## SnSiO$_4$ (010) (space group Cmmm), 13.0 Å film
DFT (LDA) results
electron affinity (EA): 6.3 eV

## Sb$_2$Se$_2$Te (space group R3m), nanosheet, 3 layers
r2SCAN+D3(BJ) results
remark: doubtful
electron affinity (EA): 5.3 eV

## AlSe (space group C2/m), sheet, 1 layer
PBEsol+D3(BJ) results
electron affinity (EA): 3.4 eV

## hexagonal ZnS (11$\bar{2}$0), 3.8 Å film
DFT (PBE) results
electron affinity (EA): 3.2 eV
measured: ZnS (zincblende, F-43m): electron affinity 3.9 eV

## Cd5S4Se (space group R3m), (11-20) surface, 6.3 Å film
DFT (PBE) results
electron affinity (EA): 4.2 eV

## Ga$_2$AlSb$_3$ (100) (space group Imm2), 6.6 Å film
HSE06@PBE results
electron affinity (EA): 4.3 eV

## PbCdTe$_2$ (10$\bar{1}$0) (space group R$\bar{3}$m), 7.8 Å film
DFT (r2SCAN) results
electron affinity (EA): 4.1 eV

## zinc-blende SiGe (110), 5.9 Å film, hydrogen-capped
DFT (PBE) results
electron affinity (EA): 3.2 eV

## MoO3-II (space group P21/m), sheet, 1 layer
SCAN results
electron affinity (EA): 7.0 eV
measured: MoO3 (Pnma): electron affinity 6.4 eV

## GaAlAs2 (space group P3m1), (11-20) surface, 6.0 Å film
hybrid DFT (HSE06) results
electron affinity (EA): 4.3 eV

## Pb$_2$SSe (10$\bar{1}$0) (space group R$\bar{3}$m), 4.9 Å film
DFT (PBE) results
electron affinity (EA): 3.5 eV

## Cd$_2$SSe (11$\bar{2}$0) (space group P3m1), 10.5 Å film
hybrid DFT (HSE06) results
electron affinity (EA): 3.9 eV

## Bi$_4$S$_3$Se$_3$ (space group C2/m), nanosheet, 2 layers
PBE+D3 results
electron affinity (EA): 5.2 eV

## Mo$_3$S$_4$Se$_2$, point defect $\mathrm{Te_{S}}$ (site 4 of 4) in a sheet, 1 in 12
DFT (LDA) results
remark: doubtful
electron affinity (EA): 4.2 eV

## BP, sheet
DFT (PBEsol) results
electron affinity (EA): 4.3 eV

## wurtzite SnC (11$\bar{2}$0), 8.9 Å film, hydrogen-capped
DFT (PBEsol) results
electron affinity (EA): 2.5 eV